[r2SCAN+D3(BJ)-ATM+SOC] Cs3Ag3Sb2 (space group No. 166): electron effective mass = 0.40 electron masses
[TASK] NaLi4NBr2 (space group No. 166) (remark: doubtful): electron effective mass = 0.49 electron masses
[r2SCAN+D3(BJ)] LiTlO (space group R-3m): electron effective mass = 0.76 electron masses
[r2SCAN] CsCdSb (space group No. 194): electron effective mass = 0.04 electron masses
[TASK] RaBi2O6 (space group No. 162): electron effective mass = 0.55 electron masses
[r2SCAN+D3(BJ)-ATM] CdAlInSeTe3 (space group No. 1): electron effective mass = 0.18 electron masses
[MVS] In3Al2P5 (space group Imm2): electron effective mass = 0.34 electron masses
[r2SCAN+D3(BJ)-ATM] MgZnIn4O8 (space group No. 160): electron effective mass = 0.23 electron masses
[SCAN+rVV10] Sr2TiPtO6 (space group I4/m) (remark: doubtful): electron effective mass = 0.40 electron masses
[HSE06+D3(BJ)] BiP3O4F4 (space group No. 1): electron effective mass = 0.77 electron masses
[r2SCAN] Mg2AuGaSe4 (space group I-42m): electron effective mass = 0.14 electron masses
[r2SCAN] Cd4Hg2Se2TeS3 (space group No. 5): electron effective mass = 0.07 electron masses
[TASK] Cu2InBSe4 (space group No. 82): electron effective mass = 0.15 electron masses
[PBEsol] elpasolite Cs2NaLuBr6 (space group Fm-3m): electron effective mass = 0.30 electron masses
[r2SCAN+D3(BJ)-ATM] Sr4TiSnO8 (space group C2/m) (remark: doubtful): electron effective mass = 2.43 electron masses
[TASK] Cd2Pb2SSe3 (space group P3m1): electron effective mass = 0.68 electron masses
[PBEsol+D3(BJ)] Sn3H12GaN (space group No. 160): electron effective mass = 0.52 electron masses
[mBEEF] Na2RaSnSe4 (space group I-42m): electron effective mass = 0.35 electron masses
[LDA] YInCO (space group No. 166): electron effective mass = 0.24 electron masses
[rMS-RPBEl] RbK2YI6 (space group No. 148) (remark: doubtful): electron effective mass = 3.71 electron masses
[r2SCAN] CsNa2Sc3Se6 (space group No. 8) (remark: doubtful): electron effective mass = 0.87 electron masses
[HSE06] CdMg5S5Se (space group No. 156): electron effective mass = 0.27 electron masses
[PBEsol] YAlCO (space group No. 186): electron effective mass = 0.47 electron masses
[r2SCAN+D3(BJ)] MgCdZn2Te4 (space group Amm2): electron effective mass = 0.13 electron masses
[PBEsol] Na3AgAu2F6 (space group C2/m): electron effective mass = 0.98 electron masses
[PBEsol+D3(BJ)] BaRaCaSO6 (space group F-43m): electron effective mass = 0.50 electron masses
[PBEsol] In2BAlSb2P2 (space group No. 1) (remark: doubtful): electron effective mass = 0.17 electron masses
[r2SCAN+rVV10] Sr5Sb2OTe (space group No. 123): electron effective mass = 0.25 electron masses
[PBEsol] MgCd3SeTe2S (space group No. 6): electron effective mass = 0.08 electron masses
[HSE06] HgIn2PbCl4 (space group No. 12): electron effective mass = 0.43 electron masses
[PBEsol] Sr2PdPtH8 (space group No. 12): electron effective mass = 0.29 electron masses
[optB86b-vdW] Mg3Cd2ZnSe6 (space group P3m1): electron effective mass = 0.13 electron masses